First-principles data

We ran DFT-r2SCAN on WN (space group Pnma) and found that its mean Bader basin volume (W) is 11.1 Å³ and its mean Bader basin volume (N) is 9.2 Å³.
When In7Te (space group Fm-3m) is calculated with DFT-r2SCAN, the volume is 28 Å³/atom.